{"compound": "Al(CH₃)₂Cl on Al/Sc-terminated Al₃Sc(111) with 2.5 Me-amd nm⁻² preadsorbed", "system": "2.03 nm² cell, Me-amd: N,N'-dimethylacetamidinate", "method": "rev-vdW-DF2", "remark": "this method missed its lab check on clean surfaces", "binding energy to the surface (negative if bound) [eV]": -1.20}
{"compound": "a single Ag adatom on Mg(0001)", "method": "DFT-PBEsol", "remark": "the same calculation in r2SCAN+rVV10 missed its lab check on metal adatoms", "atomic adsorption energy with respect to the isolated atom (negative means binding) [eV]": -2.446}
{"compound": "clean (101̄0)-oriented GaN surface", "system": "O atom (in C6O5W; bonded to C; 5.1 Å above the adsorbate-free surface's top heavy atom; one of 2 alike) of reacted W(CO)6 (split into C6O5W (on Ga and N) and O (on Ga)), coverage 1.01 per nm²", "method": "r2SCAN on r2SCAN+rVV10 geometries", "remark": "other products may be lower", "initial-state Bader charge of O (no core hole) [e]": -1.13, "Bader charge on core-ionised O, counting the hole's positive charge [e]": -0.68, "core-hole-induced increase in the adsorbate's Bader electron count (overestimates CT)": 0.35, "difference between the highest and lowest initial-state O 1s shifts of like atoms [eV]": 0.25}
{"compound": "bond scission HCOOH(a) → HCOO(a) + H(a) on Mo(321) with an ethylbenzene adlayer of 1.2 molecules/nm²", "system": "1.67 nm² cell, PhEt: ethylbenzene", "method": "harmonic transition-state theory on r2SCAN+rVV10//rev-vdW-DF2", "remark": "the same calculation in rev-vdW-DF2 missed its lab check on clean surfaces' barriers; any barrier to entering the layer is left out", "log₁₀ of the reaction probability per gas-surface collision at 300 °C, without blocking by the layer": 0.0}
{"compound": "reactant-side complex (gas-phase protolysis, RhH₂Cl + H₂ → RhH₃ + HCl)", "system": "singlet", "method": "ωB97M-V//ωB97X-D3(BJ)", "remark": "not checked against measurements", "H_rel (298 K, separated reactants as zero) [kJ/mol]": -97.7}
{"compound": "hydroxyl-covered monoclinic HfO₂(1̄11) with OH densities of 2.3 nm⁻² (terminal) and 2.3 nm⁻² (bridging)", "system": "surface Hf atom (bonded to 6 O, and to Cl of the adsorbate; 2.0 Å below the adsorbate-free surface's top heavy atom; one of 3 alike) beside the adsorbed product of the step O-H* + WCl5 → O-WCl4* + HCl, coverage 0.76 per nm²", "method": "r2SCAN ΔSCF on r2SCAN+rVV10 geometries", "remark": "its lab check passed, but had no case like this; the product may have lower forms; less sure for a transition metal in a compound", "Hf 4f7/2 CLS relative to the substrate component [eV]": 0.22, "Hf 4f7/2 CLS in the initial-state approximation, relative to the substrate peak [eV]": 0.26, "relaxation contribution to the Hf 4f7/2 chemical shift with respect to the substrate peak [eV]": -0.04}
{"compound": "single Al adatom at an A-type step on Al(111) with W in every other edge site", "method": "transition-state theory on RPBE with PBEsol's prefactor", "remark": "the same calculation in r2SCAN+rVV10 missed its lab check on barriers; the adatom is metastable, as it's lower once it enters or rearranges the surface; probably depends on the cell's size; the added element's arrangement is assumed; only a scale, as the barrier is under 3 kT", "hopping rate per path for step descent at 25 °C [s⁻¹]": 2.1e+12, "hopping rate per path for step descent at 100 °C [s⁻¹]": 2.3e+12, "hopping rate per path for step descent at 250 °C [s⁻¹]": 2.5e+12, "hopping rate per path for step descent at 400 °C [s⁻¹]": 2.7e+12}
{"compound": "HfZrO4", "space_group": "Pc", "system": "Mn on Hf's site, polar orthorhombic phase, Hf and Zr in alternate (001) planes, charge +1, spin 2, about C1 symmetry, nucleus: O with 1 Mn at 1.88 Å, 1 Hf at 2.14 Å and 2 Zr at 2.15 to 2.33 Å, 1.88 Å from the atom with the most spin", "method": "DFT-HSE06", "remark": "a state with opposed spins is lower; the ground state is unsure", "isotropic part of the ¹⁷O hyperfine tensor [MHz]": 1.46, "electron–nuclear dipolar coupling constant T for ¹⁷O (A∥ = A_iso + 2T) [MHz]": 3.09, "electric quadrupole interaction constant eQV_zz/h of O-17 [MHz]": -3.84, "asymmetry of the EFG tensor": 0.35, "Voronoi spin population of the atom [electrons]": -0.035, "site-projected net spin of s character (PAW sphere) [electrons]": -0.001}
{"compound": "orthorhombic antipolar HfO₂ (space group No. 61, Pbca) containing erbium on 6.25% of its cation sites and charge-balancing oxygen vacancies on 1.56% of its O sites", "system": "clamped to the polar phase's (001) plane at -2% biaxial strain, in its own lowest orientation, one quasi-random Hf30Er2O63 cell", "method": "DFT-PBEsol", "remark": "not checked against measurements", "shortest lattice parameter of the pseudocubic cell [Å]": 4.931, "intermediate pseudo-cubic cell parameter [Å]": 5.135, "longest pseudocubic lattice constant [Å]": 5.245}
{"compound": "O₄SiZr", "space_group": "I4₁/amd", "system": "point defect Hᵢ, net spin 0 μB at charge +1 and 1 μB at charge 0", "method": "DFT-HSE06", "remark": "one charge is never the lowest (negative U); from an extrapolated curve; such values missed their lab check", "energy released on relaxing charge state 0 from the equilibrium geometry of charge state +1 to its own [eV]": 0.78, "Huang–Rhys factor for lattice relaxation after the charge-state change +1 → 0, evaluated in charge state 0": 13}
{"compound": "amorphous oxide of Ga and Zn in the atomic ratio 1:2", "system": "O atom (bonded to 1 Ga and 3 Zn; 3.90 Å from the defect) at an O vacancy holding one H (charge -1; as H on metal; the missing O was bonded to 1 Ga and 3 Zn; nearest metals Zn at 1.7 Å, Ga at 1.9 Å, Zn at 1.9 Å, Zn at 2.0 Å and Zn at 3.5 Å)", "method": "DFT-r2SCAN", "remark": "such values missed their lab check; a learned potential made the glass; it may ionize in a larger cell; metals trap two of the electrons, and in HSE06 such forms are almost never as stable as charge +1", "nuclear quadrupole coupling constant C_Q of ¹⁷O [MHz]": 2.80, "asymmetry ηQ of the quadrupole coupling tensor": 0.59}
{"compound": "gaseous SiCl2(OMe)", "system": "name: dichloro(methoxo)silicon", "method": "binary-encounter-Bethe (BEB) theory on Hartree-Fock orbitals with an ωB97M-V threshold", "remark": "this method missed its lab check", "peak value of the total electron ionisation cross-section Q_ion [Å²]": 12.7}
{"compound": "Ir(111), with a quarter layer of O in fcc hollows (2×2)", "system": "C atom (bonded to 3 H and N; one of 8 alike) of intact adsorbed Zr(NMe2)4, coverage 0.98 per nm²", "method": "RPBE ΔSCF on r2SCAN+rVV10 geometries", "remark": "not checked against measurements", "core-level C 1s binding-energy shift (relative to C bonded to 3 H and N in gaseous Zr(NMe2)4, a mean over 8 such atoms, after adding the adsorbate-free surface's work function) [eV]": -0.90}
{"compound": "Ni at the Σ3(111)[11̄0] symmetric tilt CTB of fcc Rh", "system": "1.33 solute atoms per nm²", "method": "RPBE", "remark": "the same calculation in r2SCAN missed its lab check", "segregation energy at the most favorable segregation site, referenced to the lowest-energy bulk Rh site (negative means segregation is favorable) [eV]": -0.03}
{"compound": "amorphous In-Ga-Zn-O (In:Ga:Zn = 10:1:1)", "system": "H atom (of a hydroxyl; nearest O at 0.996 and 1.51 Å; its O has Zn at 1.93 Å (which has 5 O), In at 2.08 Å (6 O)) at interstitial H (charge +1; as a hydroxyl; nearest metals In at 2.6 Å, In at 2.6 Å, Zn at 2.7 Å, In at 2.8 Å and In at 3.3 Å)", "method": "HSE06 on r2SCAN geometries", "remark": "such values missed their lab check, which had only other elements; a learned potential made the glass", "NQCC C_Q for ²H [MHz]": 0.192, "asymmetry ηQ of the quadrupole coupling tensor": 0.08}
{"compound": "Ge(001)-(2×1):Cl", "system": "neutral Bi atom on Ge's site, 1.28 nm² cell", "method": "r2SCAN+rVV10", "remark": "this method missed its lab check", "ΔE_seg (L9 → L2), <0 favourable [eV]": -0.38, "third-layer segregation energy between the dimer rows, referenced to the ninth layer, negative if favourable [eV]": -0.26, "ΔE(9→3) under a dimer row, negative when favorable [eV]": -0.12, "layer-9-to-layer-4 segregation energy, inter-row position, negative values favour segregation [eV]": -0.20, "energy of the atom in the fourth layer under a dimer row relative to the ninth layer [eV]": 0.01, "E_seg, 9th → 6th layer (negative if favorable) [eV]": -0.05}
{"compound": "interstitial Ca in amorphous TiO₂", "system": "charge +2, mean over cells", "method": "DFT-r2SCAN", "remark": "a learned potential made the glass", "Bader charge of Ca at the transition state of migration [e]": 1.59, "net spin moment at the migration saddle point [μ_B]": 0.0, "dNN(Ca) at the migration transition state [Å]": 2.14, "E_strain of the glass (transition state of migration) [eV]": 3.56}
{"compound": "amorphous Ga-Zn oxide (Ga:Zn = 1:1)", "system": "O atom (bonded to 2 Ga and 1 Zn; 2.99 Å from the defect) at interstitial H (charge +1; as a hydroxyl; nearest metals Zn at 2.4 Å, Zn at 2.4 Å, Zn at 2.4 Å, Zn at 2.7 Å and Ga at 2.7 Å)", "method": "LAK on r2SCAN geometries", "remark": "such values missed their lab check; a learned potential made the glass", "nuclear quadrupole coupling constant C_Q of ¹⁷O [MHz]": 3.07}
{"compound": "(001)-oriented m-ZrO₂ (P21/c) between two platinum (110) electrodes shorted to each other", "system": "8 cation planes thick, clamped to the polar phase's lattice, twofold axis a along the polar phase's long axis, fcc Pt strained to fit the film, abrupt single-domain model", "method": "RPBE on r2SCAN+rVV10 geometries", "remark": "not checked against measurements; the electrode is strained by up to 5.3%; an electrode reconstructed", "electric field across the film thickness (magnitude) [MV/cm]": 0.8}
{"compound": "outward diffusion of F at the Sc-terminated ScSi(010) surface", "system": "axes c < a < b, the most weakly bound atom of an adsorbed layer of 5.2 F atoms/nm² (3 per cell), with the others left on the surface, from its most stable site up to 2.15 Å deep to that on the surface", "method": "r2SCAN+rVV10 on rescaled rev-vdW-DF2 geometries", "remark": "not checked against measurements; a lower route may have been missed; the saddle leads to a state with another adatom moved", "ZPE-uncorrected overall barrier [eV]": 0.27}
{"compound": "wet-etch step in which aqueous OH⁻ breaks the Si-Ge bond of the SiGe cluster model SiH₂(GeH₃)-GeH₃", "system": "no further explicit waters, etchant at 1 mol/L, associative path", "method": "DLPNO-CCSD(T)/CBS//B3LYP-D4 plus ωB97M-V/SMD solvation", "remark": "this method missed its lab check; with so few waters the barrier may be far off; ωB97M-V's barriers for Ge and SiGe are far above those from measured etch rates", "Gibbs free energy of activation ΔG‡ at 25 °C for the greatest climb from the reactants or any previously reached minimum [kJ/mol]": 33.4, "log10 of the per-bond transition state theory rate in s⁻¹ at 25 °C in 1 M etchant": 7.0}
{"compound": "Zr-doped GaAs (F-43m, 6.25% of Ga sites substituted, 1.4×10²¹ cm⁻³)", "system": "periodic array of neutral dopants, at the undoped r2SCAN lattice, no spin-orbit coupling", "method": "DFT-r2SCAN", "remark": "not checked against measurements; one dopant per cell can't show mixed charge states", "number of itinerant carriers in the host bands per dopant": 0.00}
{"compound": "amorphous In-Ga-Zn-O (In:Ga:Zn = 2:1:2)", "system": "O atom (of a hydroxyl; neighbours Zn at 1.97 Å (which has 4 O), In at 2.10 Å (5 O); H at 0.974 Å; 0.97 Å from the defect) at an O vacancy holding two H (charge +2; as one H on metal and a hydroxyl; the missing O was bonded to 3 In and 1 Zn; nearest metals Zn at 1.9 Å, In at 2.1 Å, In at 2.2 Å, Ga at 3.7 Å and In at 3.8 Å)", "method": "HSE06 ΔSCF on r2SCAN geometries", "remark": "a learned potential made the glass; without the cell's charged background, about 0.2 eV higher per unit of positive charge", "O 1s XPS binding energy shift vs. the mean over O atoms in the defect-free film [eV]": 1.93}
{"compound": "Cl on O's site in amorphous InGaZnO4", "system": "mean over sites", "method": "DFT-HSE06", "remark": "a learned potential made the glass; not checked against measurements; some of the neutral vacancies are shallow in r2SCAN, and may ionise in a larger cell", "Fermi level, counted upwards from the conduction band minimum, at which the ion takes two electrons and parts into a neutral O vacancy and a distant ion (charge +1) [eV]": 0.42}
{"compound": "bare siloxane-reconstructed α-quartz SiO₂(0001)", "system": "etch step (*O)3SiF + HF(g) + HF(g) → (*O)2SiF2 + *OH + HF(g) (HF breaking the Si-O back bond, with a second HF as the proton's relay; once the site has reacted with 1 HF), 1.44 nm² cell", "method": "HSE06-D3(BJ)//r2SCAN+rVV10 with a CCSD(T) cluster correction", "remark": "not checked against measurements", "E(slab with both reactants co-adsorbed) − E(slab) − ΣE(isolated molecules) [eV]": -0.60, "relative energy of the separated products (separated reactants = 0) [eV]": 0.28, "reaction energy from separated reactants to adsorbed products [eV]": 0.00}
{"compound": "reaction Ru(CH2CHCH2)2(cod)* → Ru(CH2CHCH2)(cod)* + CH2CHCH2* on Ru(0001) precovered with 1.9 CH2CHCH2 per nm²", "system": "1.59 nm² cell, cod: 1,5-cyclooctadiene", "method": "harmonic transition-state theory on optB88-vdW//rev-vdW-DF2", "remark": "the same calculation in rev-vdW-DF2 missed its lab check on clean surfaces' barriers; the path may rise further; a lower path may have been missed; only an estimate, as no saddle converged; may be too fast, as any rise to the separated fragments isn't counted", "log10 k_fwd (s⁻¹) at 200 °C": 7.8, "log10 k_fwd (s⁻¹) at 300 °C": 8.8, "log10 k_fwd (s⁻¹) at 400 °C": 9.4}
{"compound": "β-Si₃N₄(101̄0) slab terminated by 4.5 NH₂ and 4.5 NH per square nanometer of surface", "system": "Cl atom (bonded to Zr; accepting an H bond from N; one of 2 alike) of intact adsorbed ZrCl4, coverage 0.76 per nm²", "method": "r2SCAN ΔSCF on r2SCAN+rVV10 geometries", "remark": "its lab check passed, but had no case like this", "Cl 2p3/2 core-level binding energy (CLBE, from the surface's pre-adsorption vacuum level, aligned to one measured peak) [eV]": 202.72}
{"compound": "SiH3SiH2SiH2 adsorbed on Si-terminated C54-TiSi2(111) precovered with 5.9 I per nm²", "system": "1.36 nm² cell", "method": "rev-vdW-DF2", "remark": "the surface itself rearranges; an adsorbed state may be short-lived; the layer has a lower arrangement that the search missed", "minimum Si-Si bond length between adsorbate and surface [Å]": 2.39, "d(Si_ads–Ti_surf), shortest [Å]": 2.62, "d(H_ads–Ti_surf), shortest [Å]": 1.81, "maximum Si-H bond length within the adsorbate [Å]": 1.71, "length of the longest Si-Si bond within the adsorbed species [Å]": 2.39}
{"compound": "amorphous In-Zn oxide (In:Zn = 5:1)", "system": "O atom (bonded to 3 In at 2.04 to 2.15 Å), defect-free, quenched sample 4", "method": "LAK on r2SCAN geometries", "remark": "such values missed their lab check; a learned potential made the glass", "nuclear quadrupole coupling constant C_Q of ¹⁷O [MHz]": 4.94}
{"compound": "w-AlN", "system": "Li_{Al}-Sc_{Al} associate, charge -2", "method": "DFT-r2SCAN", "remark": "such values missed their lab check", "initial-state chemical shift of the nitrogen 1s binding energy for one atom 1.3 Å from the centre of the defect, referenced to the perfect lattice [eV]": -2.08, "initial-state chemical shift of the nitrogen 1s binding energy for one atom 2.0 Å from the centre of the defect, referenced to the perfect lattice [eV]": -1.64, "initial-state N 1s core-level binding-energy shift relative to the perfect crystal, averaged over 2 atoms 2.7 Å from the defect center [eV]": -1.23, "initial-state chemical shift of the nitrogen 1s binding energy for one atom 3.0 Å from the centre of the defect, referenced to the perfect lattice [eV]": -2.08, "initial-state chemical shift of the nitrogen 1s binding energy for one atom 3.1 Å from the centre of the defect, referenced to the perfect lattice [eV]": -2.06, "initial-state chemical shift of the nitrogen 1s binding energy for one atom 3.4 Å from the centre of the defect, referenced to the perfect lattice [eV]": -0.99}
{"compound": "Al₂MgO₄ spinel", "system": "point defect Siᵢ", "method": "DD-RSH-CAM", "remark": "a lower state may be missing; the host's gap may be too wide; this method missed its lab check", "(+2/0) CTL above the VBM [eV]": 6.93, "(+2/0) CTL below the CBM [eV]": 2.30, "(0/−1) CTL above the VBM [eV]": 7.31, "(0/−1) CTL below the CBM [eV]": 1.92, "(−1/−2) CTL above the VBM [eV]": 7.76, "(−1/−2) CTL below the CBM [eV]": 1.47}
{"compound": "reaction Ni(EtCp)2(g) + Si2H6(g) → NiSi2(s) + EtCpH(g) + cyclo[C(CHCH3)CHCHCHCH](g) + 3 H2(g)", "system": "EtCpH: 1-ethylcyclopentadiene", "method": "optB88-vdW//rev-vdW-DF2", "remark": "this method missed its lab check, putting depositions too far uphill", "E_elec(products) − E_elec(reactants) [eV]": -1.00, "reaction free energy at 200 °C with each gas at 1 bar [eV]": -2.84, "reaction free energy at 300 °C with each gas at 1 bar [eV]": -3.18, "reaction free energy at 400 °C with each gas at 1 bar [eV]": -3.53}